Calculated properties

Within an independent-particle absorption spectrum (r2SCAN, shifted to HSE06's gap), K2VOF5 (I4mm, No. 107) (remark: by direct transitions alone, 0.54 eV above the indirect gap) is found to have a photon energy at which absorption reaches 1 per μm of 5.44 eV.
CdSbAsO6 (P312, No. 149) was studied in HSE06, where its net magnetic moment equals 0.00 μB/atom.
H3AsO3 (R3c, No. 161) was studied in HSE06, where its calculated least direct gap equals 5.79 eV.
Within r2SCAN+rVV10, for the best-conducting or the mean polarisation, TaCoSi (Pnma, No. 62) (remark: above a zero of ε1 at 0.15 eV that is too damped to count) is found to have an energy of the lowest plasmon for the best-conducting or the mean polarisation of 22.28 eV.